Simulation summary

DFT-HSE06 predicts that AlAs₅Ga₃In₃P₂ (Cm, No. 8) has a polycrystalline transverse sound velocity of 2.851 km s⁻¹ and a Debye temperature derived from elastic moduli of 325.0 K.
MACE-MPA-0 (machine-learned potential) predicts that Co₄Ir₈MoTa₃ (Cm, No. 8) has a polycrystalline transverse sound velocity of 2.868 km s⁻¹ and a Debye temperature derived from elastic moduli of 394.8 K.
EAM (force field) predicts that Au9Cu2Ag (Cmmm) has a polycrystalline transverse sound velocity of 1.398 km s⁻¹ and a Debye temperature derived from elastic moduli of 186.5 K.
DFT-PBEsol predicts that AlN₂Y (Pna2₁, No. 33) has a polycrystalline transverse sound velocity of 3.452 km s⁻¹ and a Debye temperature derived from elastic moduli of 484.0 K.